Simulation summary

reaction Ni(OH)(g) + e⁻ → Ni⁺(g) + OH(g) + 2e⁻ / r²SCAN-D4//ωB97X-D3(BJ) (remark: not checked against measurements; the double hybrid and the other functionals disagree) / thermochemical reaction threshold ΔE(0 K): 11.70 eV
O⁺ fragment ion production via e⁻ + S(O)H → SH + O⁺ + 2e⁻ in the gas phase / ωB97M-V//ωB97X-D3(BJ) (remark: not checked against measurements; unsure, as CCSD(T) disagrees) / thermochemical reaction threshold ΔE(0 K): 18.02 eV
gas-phase dissociative electron attachment e⁻ + InCpCl2 → InCl2⁻ + Cp / B2GP-PLYP-D3(BJ)//ωB97X-D3(BJ) (remark: not checked against measurements) / thermochemical reaction threshold ΔE(0 K): -1.03 eV
gas-phase dissociative ionization e⁻ + NHMe → CH2=NH⁺ + H + 2 e⁻, parent molecule: methylaminyl radical / ωB97M-V//ωB97X-D3(BJ) (remark: not checked against measurements) / thermochemical reaction threshold ΔE(0 K): 11.14 eV
Cl⁻ + ReCl₂⁺ ion-pair channel of gas-phase ReCl₃ under electron impact / r²SCAN-D4//ωB97X-D3(BJ) (remark: not checked against measurements) / thermochemical reaction threshold ΔE(0 K): 8.60 eV
electron-attachment-induced cleavage of vapor-phase TiF(OH)₂ into neutral Ti(OH)₂ and the atomic fluorine anion / r²SCAN-D4//ωB97X-D3(BJ) (remark: not checked against measurements) / thermochemical reaction threshold ΔE(0 K): 3.18 eV
gas-phase ion-pair formation e⁻ + MoCl(PMe3) → MoCl⁻ + PMe3⁺ + e⁻ / CCSD(T)//ωB97X-D3(BJ) (remark: not checked against measurements; a ground state's spin is unsure) / thermochemical reaction threshold ΔE(0 K): 8.34 eV
the gas-phase ion-pair formation e⁻ + BFBr2 → BBr2⁺ + F⁻ + e⁻ / B2GP-PLYP-D3(BJ)//ωB97X-D3(BJ) (remark: not checked against measurements) / thermochemical reaction threshold ΔE(0 K): 10.67 eV
gas-phase dissociative electron attachment e⁻ + MoO2Cl(NMe2) → MoO2Cl + NMe2⁻ / B2GP-PLYP-D3(BJ)//ωB97X-D3(BJ) (remark: not checked against measurements) / thermochemical reaction threshold ΔE(0 K): 3.43 eV
GeCl₂⁺ + CO + 2e⁻ channel in electron ionization of gas-phase GeCl₂(CO) / ωB97M-V//ωB97X-D3(BJ) (remark: not checked against measurements) / thermochemical reaction threshold ΔE(0 K): 10.25 eV
gas-phase dissociative electron attachment e⁻ + InMe(iPr) → In(iPr)⁻ + CH3 / PBE0-D3(BJ)//ωB97X-D3(BJ) (remark: not checked against measurements) / thermochemical reaction threshold ΔE(0 K): 0.84 eV
gas-phase dissociative ionization e⁻ + nPr → C3H6⁺ + H + 2 e⁻, parent molecule: propyl radical / CCSD(T)//ωB97X-D3(BJ) (remark: not checked against measurements) / thermochemical reaction threshold ΔE(0 K): 11.06 eV
SiH₃⁺ + CH₂ + 2e⁻ channel in electron ionization of gas-phase CH₂SiH₃, parent molecule: silylmethyl radical / PBE0-D3(BJ)//ωB97X-D3(BJ) (remark: not checked against measurements) / thermochemical reaction threshold ΔE(0 K): 12.30 eV
the gas-phase dissociative ionization e⁻ + HfOF2 → HfOF⁺ + F + 2 e⁻ / CCSD(T)//ωB97X-D3(BJ) (remark: not checked against measurements) / thermochemical reaction threshold ΔE(0 K): 14.08 eV
gas-phase dissociative electron attachment e⁻ + BMe2(NHMe) → BMe2 + NHMe⁻ / r²SCAN-D4//ωB97X-D3(BJ) (remark: not checked against measurements) / thermochemical reaction threshold ΔE(0 K): 4.96 eV
gas-phase DEA channel CF₃CH₂OCF₂CHF₂ + e⁻ → CHF₂CFOCH₂CF₃⁻ (as loosely bound fragments) + F, parent molecule: 1,1,2,2-tetrafluoroethyl 2,2,2-trifluoroethyl ether / r²SCAN-D4//ωB97X-D3(BJ) (remark: not checked against measurements) / thermochemical reaction threshold ΔE(0 K): 1.88 eV